Simulation summary

With DFT (PBEsol), we obtain for rhombohedral CdIn<sub>4</sub>P<sub>4</sub>Se (R3m) (+3.6% shear, axes [1-100] and [11-20]) an E<sub>strain</sub> of 3.341 meV atom⁻¹ and a shearing stress (τ) of 1.148 GPa.

Calculations on rhombohedral RbInO<sub>2</sub> (R-3m) (ε = +3% along [0001], all other strain components zero) with r²SCAN+rVV10 yield an E<sub>strain</sub> of 7.141 meV atom⁻¹ and an applied uniaxial stress (σ > 0 for tension) of 5.154 GPa.

Calculations on tetragonal MoPt<sub>4</sub> (I4/m) (-0.5% equibiaxial strain in (001)) with MEAM (force field) yield an E<sub>strain</sub> of 0.670 meV atom⁻¹ and an average in-plane stress (σ<sub>xx</sub> + σ<sub>yy</sub>)/2 (tensile > 0) of -1.461 GPa.

Calculations on orthorhombic BaAlGaSe<sub>4</sub> (Ama2) (-1.5% strain applied along the [001] axis) with DFT (r2SCAN) yield an E<sub>strain</sub> of 1.523 meV atom⁻¹ and an applied uniaxial stress (σ > 0 for tension) of -1.101 GPa.

With rigid-ion Morse (force field), we obtain for MgZnO2 (R3m) (-3% uniaxial strain along [11-20]) an E<sub>strain</sub> of 3.388 meV atom⁻¹ and an applied uniaxial stress (σ > 0 for tension) of -3.167 GPa.

Calculations on orthorhombic ZnBiI (Cmcm) (ε = +1.6% along [001], all other strain components zero) with DFT (LDA) yield an E<sub>strain</sub> of 1.449 meV atom⁻¹ and an applied uniaxial stress (σ > 0 for tension) of 0.856 GPa.

Calculations on rhombohedral MgCd<sub>3</sub>S<sub>2</sub>Se<sub>2</sub> (R3m) (+2% equibiaxial strain in (0001)) with DFT (r2SCAN) yield an E<sub>strain</sub> of 6.861 meV atom⁻¹ and an average in-plane stress (σ<sub>xx</sub> + σ<sub>yy</sub>)/2 (tensile > 0) of 2.549 GPa.

With DFT (PBEsol), we obtain for orthorhombic Li<sub>4</sub>CuNBrCl (Imm2) (+1% equibiaxial strain in (010)) an E<sub>strain</sub> of 1.150 meV atom⁻¹ and an average in-plane stress (σ<sub>xx</sub> + σ<sub>yy</sub>)/2 (tensile > 0) of 1.127 GPa.

With EAM (force field), we obtain for tetragonal Co<sub>2</sub>PtNi (I4/mmm) (-3% equibiaxial strain in (100)) an E<sub>strain</sub> of 12.07 meV atom⁻¹ and an average in-plane stress (σ<sub>xx</sub> + σ<sub>yy</sub>)/2 (tensile > 0) of -6.002 GPa.

With Stillinger-Weber (force field), we obtain for monoclinic HgZn<sub>4</sub>SeTe<sub>4</sub> (Cm) (+0.75% equibiaxial strain in (001)) an E<sub>strain</sub> of 0.722 meV atom⁻¹ and an average in-plane stress (σ<sub>xx</sub> + σ<sub>yy</sub>)/2 (tensile > 0) of 0.556 GPa.

With Hartree-Fock, we obtain for K2AgIrCl6 (P-3m1) (+0.5% uniaxial strain along [1-100]) an E<sub>strain</sub> of 0.009 meV atom⁻¹ and an applied uniaxial stress (σ > 0 for tension) of 0.034 GPa.

Calculations on zincite (zinc monoxide) (-0.8% equibiaxial strain in (10-10)) with DFT (PBEsol) yield an E<sub>strain</sub> of 1.163 meV atom⁻¹ and an average in-plane stress (σ<sub>xx</sub> + σ<sub>yy</sub>)/2 (tensile > 0) of -1.444 GPa.